First-principles data

a free-standing (001) film of 6 cation layers cut from polar orthorhombic (Pca21) HfO2, polar axis c, 1×2 cell, with 2 × (OH⁻ added on the positive face and H⁺ added on the negative face), doped with 1 Ce for Hf per 52 Å² cell, dopants in the outermost cation layer at the polarization's negative face by one-shot HSE06 on r2SCAN+rVV10 orbitals and geometries (remark: the same calculation in r2SCAN+rVV10 missed its lab check; includes a lasting rearrangement of the host with the dopants in the middle) → segregation energy from the film's middle (negative if favorable) -0.863 eV per Ce